Calculated properties

Ta<sub>3</sub>AlC<sub>2</sub> in P6<sub>3</sub>/mmc, no. 194 by DFT (r2SCAN) → highest zone-centre vibrational wavenumber excluding the longitudinal-optical (LO) shift 699 cm-1, minimum optical vibrational frequency 50 cm-1, root-mean-square vibrational frequency 391 cm-1